At the r2SCAN+D3(BJ) level, Hg3ZnSe2TeS (Pm) ((001) in-plane biaxial strain of +1%) shows a calculated energy band gap of 0.0 eV.
At the optB86b-vdW level, MgY2NiLi (Cmmm) shows a near-Fermi-level density of states (DOS, window half-width ≈ 0.2 eV) of 0.690 states/eV per atom.
According to rVV10, Ge2SSe (Pmc21) has a K0 of 29 GPa.
At the PBE+D3(BJ) level, VPt3S8 (P2/m) shows a calculated energy band gap of 0.0 eV.
At the rSCAN level, SrBaHfZrO6 (P4/mmm) (remark: doubtful: the result may have an error that comes from the set-up or the analysis) shows an electron effective mass m* of 0.50 mₑ.
According to r²SCAN, Sc3Al2InN6 (C2/m) (remark: doubtful: it includes the strain energy of another functional's geometry) has a formation energy per atom of -1.4 eV/atom.
At the r2SCAN+D3(BJ)+SOC level, Al3B5N8 (P3m1) (remark: doubtful: it includes the strain energy of another functional's geometry) shows a formation energy per atom of -0.6 eV/atom.
According to r²SCAN, WMoO6 (P4mm) has a formation energy per atom of -2.2 eV/atom.
According to Stillinger-Weber (force field), Cd5HgZn2Se8 (P3m1) has a K0 of 57 GPa.
At the LDA level, AgPbSi (P63/mmc) (remark: doubtful) shows a near-Fermi-level density of states (DOS, window half-width ≈ 0.2 eV) of 0.401 states/eV per atom.
According to MACE-MPA-0 (machine-learned potential), Mn3Cu3CdAl5 (P4mm) has a K0 of 104 GPa.
According to MACE-MPA-0 (machine-learned potential), Ga2Al3P3As2 (R3m) (+0.75% strain applied along the [0001] axis) has a strain energy of 0.506 meV atom⁻¹ and a uniaxial normal stress (compression negative) of 0.998 GPa.
At the PBE level, SnWO5 (I4mm) shows an electron effective mass m* of 1.00 mₑ.
At the PBEsol level, KTi2CP (P4mm) ((110) in-plane biaxial strain of -1.5%) shows a strain component in the direction normal to (110) of 0.554 %.
According to r2SCAN+rVV10, ordered Hf0.75Ti0.25O2 (Pm-3m) has a formation energy per atom of -3.7 eV/atom.
According to PBEsol, Be3CdO4 (Pm) ((001) in-plane biaxial strain of +3%) has a strain energy of 13.31 meV atom⁻¹ and an average in-plane stress (σxx + σyy)/2 (tensile > 0) of 7.477 GPa.
At the PBEsol level, ordered Hf0.5Zr0.5N (P-6m2) shows a volume per atom of 12 Å³ per atom.
At the WC level, RbNa5S6 (Amm2) (+1.5% biaxial strain in the (010) plane) shows a volume per atom of 25 Å³ per atom.
According to PET-OMat-S+D3(BJ) (machine-learned potential), 1T-HfSe2 (P-3m1) has a wavenumber of the lowest-lying optical phonon at the Brillouin zone centre (negative if imaginary) of 88.29 cm^-1.
According to SevenNet-0 (machine-learned potential), SnGeSiTe6 (Cc) (remark: doubtful: it relaxed to a cell whose proportions differ from the given one's by over 8%) has a volume per atom of 37 Å³ per atom.
At the PBE+D3(BJ) level, InGaO3 (Cm) (-1.5% strain applied along the [010] axis) shows a calculated smallest direct gap of 1.326 eV. When unstrained InGaO3 (β-Ga2O3 type, C2/m) is measured, the band gap is 3.3 eV (approximate).
According to PBE, a sheet of MoSe2 has an average two-dimensional elastic modulus E2D of 101.4 N/m.
According to PBEsol, WP (P-6m2) (at 2.5 GPa) has an a of 3.200 Å, a cell parameter along the c axis of 3.189 Å, a calculated density of 12.61 g/cm^3 and a mean NN distance of 2.440 Å. Measurements on WP (MnP-type, Pnma) at ambient pressure find a density of 12.3 g/cm³.
At the PBEsol level, InScO3 (P63/mmc) (at a pressure of 3 GPa) (remark: without LO-TO splitting) shows a maximum zone-center phonon frequency (no LO-TO splitting) of 652 cm^-1.